DFT results

Calculations on BiTeI (space group P3m1) with rev-vdW-DF2 yield a mass density of 6.70 g/cm³. Measurements on it find a density of 6.91 g/cm³ (experimental density).
With HSE, we obtain for spinel CdIn2Se4 (space group Fd-3m) a theoretical band-gap energy of 1.14 eV. Experimentally, CdIn2Se4 (α, P-42m) has a band gap of 1.55 eV (indirect, photoconductivity).
With GGA-PBEsol, we obtain for CeOsPN (space group P4/nmm) an electron-phonon resistivity at 300 K of 29.1 μΩ-cm.
Calculations on Li3NiH (space group Pm-3m) with r²SCAN yield a mass density of 2.39 g/cm³, an energy relative to the most stable decomposition products of 237 meV per atom, a cohesive energy E_c of 2.29 eV per atom and a density of states at the Fermi energy of 0.28 per eV per atom.
Calculations on Be2C (space group Fm-3m) with LDA yield a magnetic moment of 0.00 μB/atom.
Calculations on KAcSiTe4 (space group P21) with r²SCAN+rVV10, averaged at 300 K yield an avg. m_h* of 0.58 m0.
With GGA-PBEsol, we obtain for Li3Al3(BO3)4 (space group I-43d) an enthalpy of formation of -2.62 eV per atom.
With r²SCAN, we obtain for W5SiB2 (space group I4/mcm) an α_sol (flat surface) of 30 %, a LSPR quality factor −ε′/ε″ (λ = 633 nm) of 0.70, a reflectance at 633 nm of 69 %, a T_vis (daylight, 10 nm thick film) of 26 %, a reflectance difference between polarizations at 633 nm of 1 points and a second-highest principal plasma energy divided by the highest of 0.96.